Calculations on AgKF2 (P6_3/mmc) (+3% biaxial strain in the (11-20) plane, other dimensions held) with r2SCAN yield a strain energy E_s of 10.04 meV atom⁻¹ and an average in-plane stress (tensile positive) of 3.060 GPa.
With PET-OMat-S (machine-learned potential), we obtain for Al3P2As (P3m1) (+0.75% biaxial strain in the (0001) plane) a strain energy E_s of 1.294 meV atom⁻¹ and an average in-plane stress (tensile positive) of 1.258 GPa.
Calculations on 1T-hafnium diselenide (+1.5% shear strain between [1-100] and [0001]) with MACE-MPA-0+D3(BJ) (machine-learned potential) yield a strain energy E_s of 0.215 meV atom⁻¹ and a shear component of the stress tensor of 0.188 GPa.
With rev-vdW-DF2, we obtain for silicon carbide (P-6m2) (-0.5% uniaxial strain along [11-20]) a strain energy E_s of 0.510 meV atom⁻¹ and a stress along the uniaxial loading direction (positive for tension) of -2.343 GPa.
With MACE-MPA-0 (machine-learned potential), we obtain for Cd4K2RbCsAs4 (C2/m) (+2.4% uniaxial strain along [001]) a strain energy E_s of 3.078 meV atom⁻¹ and a stress along the uniaxial loading direction (positive for tension) of 1.240 GPa.
With PET-OMAD-S+D3(BJ) (machine-learned potential), we obtain for B1 aluminum nitride (-0.5% biaxial strain in the (111) plane) a strain energy E_s of 0.971 meV atom⁻¹ and an average in-plane stress (tensile positive) of -3.806 GPa.
Calculations on RaLi2GeSe4 (I-42m) (-0.8% biaxial strain in the (001) plane) with PET-MAD-S 1.6 (machine-learned potential) yield a strain energy E_s of 0.533 meV atom⁻¹ and an average in-plane stress (tensile positive) of -0.393 GPa.
Calculations on NbCuO3 (C2/m) (-2% biaxial strain in the (001) plane) with MACE-MPA-0+D3(BJ) (machine-learned potential) yield a strain energy E_s of 3.791 meV atom⁻¹ and an average in-plane stress (tensile positive) of -2.294 GPa.
With PET-OMAD-S (machine-learned potential), we obtain for MgS2 (Pa-3) (+2% biaxial strain in the (001) plane, other dimensions held) a strain energy E_s of 6.689 meV atom⁻¹ and an average in-plane stress (tensile positive) of 2.764 GPa.
Calculations on germanium carbide (P-6m2) (-2% biaxial strain in the (0001) plane) with LDA yield a strain energy E_s of 16.95 meV atom⁻¹ and an average in-plane stress (tensile positive) of -11.13 GPa.
With MACE-MPA-0 (machine-learned potential), we obtain for AlCo4Nb (F-43m) (-1.5% uniaxial strain along [001]) a strain energy E_s of 1.407 meV atom⁻¹ and a stress along the uniaxial loading direction (positive for tension) of -2.487 GPa.
Calculations on In2ScN3 (P3m1) (-1% biaxial strain in the (0001) plane) with PBEsol yield a strain energy E_s of 2.657 meV atom⁻¹ and an average in-plane stress (tensile positive) of -2.801 GPa.
Calculations on HgCd3S2Se2 (R3m) (+2.25% shear strain between [0001] and [11-20]) with Stillinger-Weber (force field) yield a strain energy E_s of 1.210 meV atom⁻¹ and a shear component of the stress tensor of 0.652 GPa.
With PET-MAD-S 1.6+D3(BJ) (machine-learned potential), we obtain for lithium nitride (Pm-3m) (-1.5% uniaxial strain along [001]) a strain energy E_s of 1.239 meV atom⁻¹ and a stress along the uniaxial loading direction (positive for tension) of -1.916 GPa.
With rVV10, we obtain for ZrSn2S5Se (P3m1) (+0.8% biaxial strain in the (0001) plane) a strain energy E_s of 1.273 meV atom⁻¹ and an average in-plane stress (tensile positive) of 1.048 GPa.
Calculations on Hg4CdSeTe4 (R3m) (+3% biaxial strain in the (11-20) plane) with LDA yield a strain energy E_s of 13.44 meV atom⁻¹ and an average in-plane stress (tensile positive) of 2.210 GPa.
With PET-OMat-S (machine-learned potential), we obtain for L10 iron platinum (+3% uniaxial strain along [100]) a strain energy E_s of 8.543 meV atom⁻¹ and a stress along the uniaxial loading direction (positive for tension) of 6.306 GPa.
Calculations on zincblende aluminum arsenide (-1.5% uniaxial strain along [110]) with LAK yield a strain energy E_s of 2.095 meV atom⁻¹ and a stress along the uniaxial loading direction (positive for tension) of -1.906 GPa.
With GFN1-xTB (tight binding), we obtain for ordered GaP0.5As0.5 (P3m1) (+0.5% biaxial strain in the (0001) plane) a strain energy E_s of 0.517 meV atom⁻¹ and an average in-plane stress (tensile positive) of 0.702 GPa.
Calculations on K2NiF4-type Rb2MgF4 (I4/mmm) (+2% uniaxial strain along [100]) with r2SCAN+D3(BJ) yield a strain energy E_s of 1.310 meV atom⁻¹ and a stress along the uniaxial loading direction (positive for tension) of 1.522 GPa.
Calculations on ordered MgSe0.5Te0.5 (R3m) (-3.6% biaxial strain in the (0001) plane) with vdW-DF-cx yield a strain energy E_s of 18.31 meV atom⁻¹ and an average in-plane stress (tensile positive) of -2.733 GPa.
Calculations on BiLi2Rb4Sb (Amm2) (-1.5% uniaxial strain along [001]) with PET-OMat-S (machine-learned potential) yield a strain energy E_s of 0.366 meV atom⁻¹ and a stress along the uniaxial loading direction (positive for tension) of -0.181 GPa.
With SevenNet-l3i5 (machine-learned potential), we obtain for HfIn2MgO6 (R3) (-3% uniaxial strain along [11-20]) a strain energy E_s of 6.126 meV atom⁻¹ and a stress along the uniaxial loading direction (positive for tension) of -5.083 GPa.
Calculations on bcc sodium (-2.25% biaxial strain in the (111) plane) with vdW-DF3-opt1 (remark: doubtful: the k-mesh, or the interpolation on it, may be too coarse) yield a strain energy E_s of 1.516 meV atom⁻¹.